According to DFT (PBEsol), Co in fcc Rh at the Σ = 11 symmetric tilt boundary, GB plane (113), rotation axis [1$\bar{1}$0] (A = 0.84 nm² per solute) (remark: only its sign in r2SCAN was checked against measurements) has a Rice-Wang ΔW$_{sep}$ per solute, most favorable free-surface site on either side of the fracture (< 0 embrittling) of -0.07 eV.